First-principles data

We ran rSCAN on a two-dimensional crystal of Mo₃Se₂STe₃ (remark: doubtful) and found that its ionization potential is 4.91 eV.
We ran PBEsol on the (100) surface plane of Ni₂GaAs (nickel gallium arsenide) (No. 31) (6.9 Å thin film) and found that its surface energy is 1.53 J/m².
When a (100)-oriented Al₃P₂As surface (No. 44) (3.9 Å thin film) is calculated with HSE06@PBE, the computed smallest direct gap is 3.156 eV.
When CsRbCaZnBr₆ (No. 216) is calculated with PBE+D3 (remark: doubtful), the hole mass (harmonic mean over directions) is 1.202 m_e.
When a neutral Si-site vacancy (site 1 of 5) in Ge₇Si₅ (No. 8) (in the silicon-rich limit, using a cell of 36 atoms) is calculated with SevenNet-0 (machine-learned potential), the defect formation energy is 1.45 eV.
We ran PBEsol on In₄GaP₅ (indium gallium phosphide) (No. 44) and found that its hole mass (harmonic mean over directions) is 0.132 m_e, its shear modulus (Hill average) is 35.35 GPa and its Young's modulus (Hill average) is 90.67 GPa.
We ran PET-OMAD-S+D3(BJ) (machine-learned potential) on BiSbSe₂Te (No. 12) and found that its lowest optical phonon at the zone centre (negative if imaginary) is 37.71 cm⁻¹.
We ran r2SCAN+D3(BJ) on zirconium nitride chloride (No. 166) and found that its mean electron mass is 0.81 electron masses.
We ran PBE+D3(BJ) on a two-dimensional crystal of monoclinic indium monoselenide (2L) and found that its mean distance to the nearest neighbour is 2.684 Å, its height between the outermost atoms is 7.911 Å and its mean spacing of the layers is 4.610 Å.
We ran LDA on a neutral Si-site vacancy in zinc silicate phase II (28 atoms per supercell) and found that its computed widest gap near the Fermi level is 1.877 eV and its computed gap between filled and empty levels is 0.045 eV. Experiment gives undoped Zn2SiO4 (willemite, R-3) a band gap of 5.4 eV.
We ran PBE+D3(BJ) on a two-dimensional crystal of SnSeTe (No. 156) (2L) and found that its cleavage energy is 0.46 J/m².
We ran PBEsol on neutral interstitial Hg in intermetallic YHg (No. 221) (32 atoms per supercell) and found that its density of states within about 0.4 eV of the Fermi level is 0.842 states/eV per atom.